HSE06 predicts that a Si vacancy near the interface of pseudomorphic Ge on Si(001) (depth 4.8 Å in Si (interface 1), site coordinated by 4 Si) (remark: one site in one model; one charge is only metastable; this method missed its lab check; includes rebonding) has an optical (vertical) transition level ε_opt(-1→-2) above the valence band edge of Ge of 0.26 eV, a Franck-Condon shift in the final state of the -1 → -2 charge transition of 0.37 eV, an optical (vertical) transition level ε_opt(-2→-1) above the valence band edge of Ge of -0.27 eV, a Franck-Condon shift in the final state of the -2 → -1 charge transition of 0.17 eV and an offset ΔQ of the potential energy minima in the configuration coordinate diagram, -1/-2 of 7.0 amu^½ Å.

HSE06 ΔSCF on r2SCAN geometries gives a Zn atom (neighbours O at 2.08, 2.09, 2.10 and 2.20 Å; H at 1.70 Å; nearest metal Zn at 2.82 Å; 1.7 Å from the defect) at interstitial H (charge -1; as H on metal; nearest metals Zn at 1.7 Å, Zn at 1.8 Å, Zn at 2.8 Å, Zn at 3.1 Å and In at 3.5 Å) in amorphous In-Zn mixed oxide with a molar In-to-Zn ratio of 1:1 (remark: not checked against measurements; a learned potential made the glass; usually not the lowest form at this charge; without the cell's charged background, about 0.2 eV higher per unit of positive charge) a Zn 2p XPS binding energy shift vs. the mean over Zn atoms in the defect-free film of -0.13 eV.

r2SCAN+rVV10 predicts that perovskite BaZrO3 with 1 Zn for Zr and 2 Ta for Zr in 8 formula units (lowest arrangement found, stress-free, space group P4/mmm) (remark: not checked against measurements; its symmetry isn't settled) has an effective coordination number of Zn of 5.8, a largest zinc shift from the ideal position of 0.00 Å, an average bond length at the Ta sites of 1.995 Å, a shortest Ta bond length of 1.958 Å, an effective coordination number of Ta of 6 and a largest tantalum shift from the ideal position of 0.00 Å.

ωB97M-V//ωB97X-D3(BJ) predicts that the reaction Cr(C6H6)(CO)2(g) + e⁻ → Cr(CO)2(g) + C6H6⁺(g) + 2e⁻ (remark: not checked against measurements; a ground state's spin is unsure; spin-contaminated) has a thermodynamic threshold (T = 0 K) of 11.16 eV.

DD-r2SCAN + one-dimensional multiphonon theory with HSE06 coupling gives Ga on Zr's site in monoclinic ZrO2 in P21/c (net spin 1 μB at charge 0 and 0 μB at charge -1) (remark: the same atoms are lower as another defect; the host also self-traps holes; from an extrapolated curve; near or past the s-wave limit, so it only shows fast capture; such values missed their lab check badly, and real capture can be far faster) a hole capture cross section by direct multiphonon emission at room temperature for the defect in charge state -1 of 9.7e-13 cm².

r2SCAN+rVV10 gives an Al atom (in AlClHO; bonded to O and Cl, and to 2 O of the surface) of the adsorbed product of the step O-AlMeCl* + H2O → O-AlCl(OH)* + CH4 (earlier: AlMe2Cl monomer binds at O-H and loses Me as CH4) on hydroxylated monoclinic HfO2(-111) surface (2.3 terminal OH/nm², 2.3 bridging OH/nm²) (coverage = 0.76/nm2) (remark: the product may have lower forms) a bond distance R(Al–O) of 1.78 Å, a bond distance R(Al–Cl) of 2.10 Å, a shortest Al(adsorbate)–O(surface) bond length of 1.73 Å, a maximum bond length r_max(Al–O_surf) of 1.80 Å and a height h above the top non-H atom of the adsorbate-free slab of 0.7 Å.

r²SCAN gives a S_Mo center in Mo in Im-3m (108-atom host supercell) (remark: not checked against measurements) a formation energy difference E_f(S_i) − E_f(this site), with any replaced atom at its bulk chemical potential of 2.58 eV.

RPBE//r2SCAN+rVV10 predicts that the etch reaction SnF4(s) + NMe3(g) → SnF4(NMe3)(g) of bulk SnF4 crystal in I4/mmm (remark: only r2SCAN+rVV10 has a lab check's verdict) has an overall reaction energy per atom removed of -0.60 eV.

r2SCAN molecular dynamics predicts that the recoil ejection of SiF2(OH) from the surface of α-cristobalite SiO2(101) (4.9 F/nm²) with 3.7 HF/nm² added (single trajectory, recoil energy 13.49 eV, whole SiF2(OH) group kicked along the outward surface normal, 1 Si–O bond to the surface, group's Si atom 1.03 Å below the topmost atom, 1.63 nm² cell, 0 K) has a surface-normal KE of SiF2(OH) at 124.43 fs of 0.86 eV.

binary-encounter-Bethe (BEB) theory on G0W0 levels//ωB97X-D3(BJ) predicts that gaseous AsH2(hmds) (name: (bis(trimethylsilyl)amino)arsine) (remark: not checked against measurements) has an electron-impact TICS at 10 eV of 0.255 Å², an electron-impact TICS at 12 eV of 1.46 Å², an electron-impact TICS at 15 eV of 5.14 Å², an electron-impact TICS at 20 eV of 13.3 Å², an electron-impact TICS at 30 eV of 24.3 Å² and an electron-impact TICS at 50 eV of 32.3 Å².

PBEsol predicts that the band of the Mo-O stretch of O bonded to Mo (one mode per cell) at the reacting site after the step MoO2Cl2 → MoO2Cl* + Cl* on pristine Ge(100) in the p(2×2) asymmetric-dimer structure (lateral cell size 1.3 nm²) (remark: the product may have lower forms) has a harm. freq. of 962 cm^-1.

PBEsol predicts that a freestanding (100) thin film (t = 0.69 nm) of Ni in Fm-3m (4-atomic-layer film with current flowing along [001] at 300 K) (remark: not checked against measurements) has a ballistic conductance divided by width (G_b/W) of 14.7 G₀/nm, a ballistic conductance normalised to cross-sectional area of 1.64 ×10¹⁵ S/m², a ballistic conductance per unit area relative to bulk of 0.847, a ratio of electrical conductivity to that of the bulk for a common constant relaxation time of 0.820 and a majority-spin fraction of the ballistic conductance of 30 %.

r2SCAN ΔSCF predicts that an In atom (neighbours O at 1.98, 2.05 and 2.06 Å; nearest metal Ga at 3.29 Å; 2.38 Å from the defect) at an O vacancy (charge +2; the missing O was bonded to 2 In and 2 Zn; nearest metals In at 2.4 Å, In at 2.4 Å, Zn at 2.6 Å, Zn at 3.4 Å and Zn at 3.5 Å) in amorphous In-Ga-Zn oxide (In:Ga:Zn = 2:1:3) (remark: not checked against measurements; a learned potential made the glass; without the cell's charged background, about 0.2 eV higher per unit of positive charge) has an In 3d XPS binding energy shift vs. the mean over In atoms in the defect-free film of 1.20 eV.

HSE06 on r2SCAN+rVV10 geometries gives vacancy-compensated Sr-doped Pca2₁ Hf0.5Zr0.5O2, Sr on 3.12% of cation sites and vacancies on 1.56% of O sites (coherent with the (001) plane of the polar phase at -3% biaxial strain, in its own most stable orientation, one SQS supercell (Zr16Hf15SrO63)) (remark: not checked against measurements) an offset of the highest occupied level from that of the polar Pca2_1 film, aligned at the anions of -0.09 eV and a CBM relative to the polar Pca21 film's CBM, anion-aligned of -0.13 eV.

r2SCAN+rVV10 gives the reaction SiH3* + H* → SiH2* + H2(g) (elimination from an adsorbed fragment; the group's H leaves with the other site's H) at the two atoms of one dimer (Si-SiH3 and Si-H) on otherwise H-passivated 3C-SiC(001)-2×1 (1.52 nm² slab cell) (remark: the path's product lies well above the lowest) a change in zero-point energy on reaction to the separated products of -0.18 eV.

RPBE//r2SCAN+rVV10 gives the etch step H2O2(g) → H2O (near the surface, with no covalent bond to it) + O (on the site's neighbour Si and a further Si), with the surface's Si-Si and As-Si parted (the first reaction of H2O2 near the Si-Si back bond of (*Si)2(*SiH)SiH; doped with As; As in place of a subsurface Si, two bonds from the site) on (2×1) Si(100) with one hydrogen atom chemisorbed on each atom of the surface dimers (periodic slab with a lateral area of 1.18 nm²) (remark: r2SCAN+rVV10 missed its lab check on barriers; a state is metallic, and so sensitive to the k-mesh; another bond may react more easily; for very heavy doping, and the dopant's effect is uncertain by about 0.1 eV) an activation energy from the adsorbed state of 0.16 eV, an E(TS) − E(separated reactants) of 0.30 eV, a back-reaction barrier of 3.86 eV and an overall E_a (max. rise from any state to a later state) of 0.30 eV.

r2SCAN on HSE06 geometries gives a Ru_Ga center in GaN (gallium nitride) (charge +2, spin 1/2, about Cs symmetry, nucleus: Ga with 4 N at 1.92 to 2.02 Å, 3.24 Å from the atom with the most spin, mean of 2 alike) a C_Q(⁶⁹Ga) of 26.6 MHz and a N↑ − N↓ in the atom's Voronoi cell of 0.003 electrons.

PBEsol on rescaled r2SCAN geometries predicts that a freestanding (100) thin film (t = 0.66 nm) of TaN (tantalum nitride) in Fm-3m (3-atomic-layer film with current flowing along [001] at 300 K) (remark: not checked against measurements) has a ballistic electrical conductance per unit width with a rigid -0.2 eV shift of the Fermi level of 11.6 G₀/nm, a ballistic electrical conductance per unit width with a rigid -0.1 eV shift of the Fermi level of 13.3 G₀/nm, a ballistic electrical conductance per unit width with a rigid +0.1 eV shift of the Fermi level of 14.1 G₀/nm and a ballistic electrical conductance per unit width with a rigid +0.2 eV shift of the Fermi level of 13.2 G₀/nm.

RPBE predicts that Mg2 cluster on Ta(110) (most stable configuration found, no reaction with the surface) (remark: the same calculation in r2SCAN+rVV10 missed its lab check) has a cluster binding energy per atom vs. separated adatoms on the surface (positive = bound) of -0.01 eV, an adatom detachment energy (one atom, final state an isolated adatom) of -0.03 eV, a formation energy per metal atom (reference: bulk metal) of -0.37 eV and a mean adsorption energy per atom relative to free atoms (positive = exothermic) of 1.70 eV.

PBEsol on HSE06 geometries gives Au on C's site in C in Fd-3m (charge +2, spin 1/2, about C3v symmetry, nucleus: C with 4 C at 1.52 to 1.54 Å, 3.64 Å from the atom with the most spin, mean of 3 alike) a ¹³C Fermi contact term a of 6.94 MHz, a dipolar part of the ¹³C hyperfine interaction, (A∥ − A_iso)/2 of 1.55 MHz and a N↑ − N↓ in the atom's Voronoi cell of 0.010 electrons.

r²SCAN gives interstitial H in amorphous SnO2 (156-atom sample no. 4) (remark: a learned potential made the glass; not checked against measurements; the RPA puts such levels lower in energy) a depth of the (+1/-1) level below the conduction band edge with each charge state at its most stable site and only the hydride counted at -1 of -1.33 eV and an E_c − E(+1/-1), lowest-energy site for each charge state of -0.71 eV.

HSE06 predicts that the Cl_O–Ca_Ga complex in beta-Ga2O3 in C2/m (charge +2, spin 1, on the Ga site with 4 O at a mean 1.84 Å and the O site with 3 Ga at a mean 1.91 Å, about C1 symmetry, nucleus: O with 3 Ga at 1.89 to 2.04 Å, 5.38 Å from the atom with the most spin) has a N_p↑ − N_p↓ in the atom's PAW sphere of 0.468 electrons.

HSE06 predicts that a Fe_Ti center in rutile TiO2 in P42/mnm (charge -1, spin 5/2, about D2h symmetry, nucleus: Fe with 6 O at 2.00 to 2.02 Å, part of the defect and with the most spin) (remark: transition-metal guests' couplings missed their lab check; the orbital term is left out, and may be large) has a principal component of the ⁵⁷Fe hyperfine tensor (smallest in absolute value) of -20.5 MHz, a principal value of A(⁵⁷Fe) with the middle absolute value of -20.6 MHz, a largest-magnitude principal value of the ⁵⁷Fe hyperfine tensor of -20.8 MHz and a core contribution to A_iso(⁵⁷Fe) of -30.0 MHz.

RPBE//rev-vdW-DF2 predicts that the reaction Al(N(CH3)2)(iPr-amd)* → Al(N(CH3)2)* + iPr-amd* on Al/Cu-terminated η2-CuAl(001) (axes b < c < a) (iPr-amd: N,N'-diisopropylacetamidinate) (remark: the barrier may be too low, as DFT didn't follow the whole path; DFT didn't follow the whole path) has an activation barrier relative to the adsorbed reactant of 1.38 eV.

rev-vdW-DF2 with HSE06 band edges predicts that a La_Zn center in MgZnO2 (magnesium zinc oxide) in Pmc21 (chemically ordered alloy, elemental reservoirs (Δμ_i = 0 for all species)) (remark: not converged with the cell's size; not checked against measurements) has a formation energy with the Fermi level at midgap of -3.56 eV and a most stable charge state with the Fermi level at midgap of 1 e.

ωB97X-D3(BJ) predicts that the protolytic elimination of HCl from BCl3 + (CH3)3CNH2 to form BCl2NHC(CH3)3 in the gas phase has a ΔS of reaction at 1 bar and 298 K of -23.0 J/(mol K) and a ΣZPE(products) − ΣZPE(reactants) of -7.5 kJ/mol.

optB86b-vdW on r2SCAN geometries gives Ir impurity in NiSi2 (nickel silicide) in Fm-3m (rich limits from the elemental reference phases or the onset of spontaneous vacancy formation, neglecting secondary compound phases) (remark: the same calculation in r2SCAN missed its lab check; this route is in doubt) an equilibrium activation energy Q for diffusion via Ni vacancies in the Ni-rich limit, measured from its lowest-energy site of 6.66 eV and a Q (V_Ni mechanism, equilibrium, Si-rich, from the most stable site) of 5.24 eV.

PBEsol predicts that the band of the Si-N stretch of NH2 bonded to Si (mixed with the motion of the slab's own bonds; 9 modes per cell) on β-Si3N4(0001) with 6.0 NH2 and 6.0 NH per nm² (1.5 nm² cell) (remark: such values missed their lab check in r2SCAN+rVV10) has a harmonic band position averaged over modes with intensities as weights of 812 cm^-1.

HSE06 gives interstitial Pd in ferroelectric LiTaO3 in R3c (remark: a further charge may be stable; a lower state may be missing; the guest may have taken a host atom's site; this method missed its lab check) a maximum stable charge state, q_max of 4 e and a minimum stable charge state of 0.00 e.

r²SCAN gives an O atom (bonded to 1 In and 2 Ga; 3.48 Å from the defect) at interstitial H (charge +1; as a hydroxyl; nearest metals Ga at 2.4 Å, In at 2.7 Å, Ga at 3.0 Å, Zn at 3.1 Å and Ga at 3.4 Å) in amorphous In-Ga-Zn oxide (In:Ga:Zn = 1:4:1) (remark: not checked against measurements; a learned potential made the glass; without the cell's charged background, about 0.2 eV higher per unit of positive charge; with the core hole its sign may differ) an O 1s XPS binding energy shift (initial-state approximation) referenced to the mean of all O sites in the defect-free film of 0.35 eV and an O 1s binding energy shift in the initial-state approximation, relative to the same atom without the defect of 0.22 eV.

LAK on r2SCAN geometries gives an O atom (bonded to 3 In; 2.89 Å from the defect) at interstitial H (charge -1; as H on metal; nearest metals In at 1.8 Å, In at 2.6 Å, In at 2.9 Å, In at 3.0 Å and In at 3.1 Å) in a-InGaZnO (In:Ga:Zn = 10:1:1) (remark: such values missed their lab check; a learned potential made the glass; the structure isn't a minimum in HSE06; usually not the lowest form at this charge; the sign means little, as η is near 1) a ¹⁷O quadrupole coupling constant (C_Q) of -5.09 MHz.

HSE06 on r2SCAN geometries gives an O atom (bonded to 2 In and 1 Zn; 3.07 Å from the defect) at an O vacancy (charge 0; the missing O was bonded to 3 In; nearest metals In at 1.6 Å, In at 1.9 Å, In at 2.1 Å, In at 3.6 Å and In at 3.6 Å) in amorphous In-Zn oxide (In:Zn = 5:1) (remark: such values missed their lab check; a learned potential made the glass) a ¹⁷O quadrupole coupling constant (C_Q) of 2.45 MHz.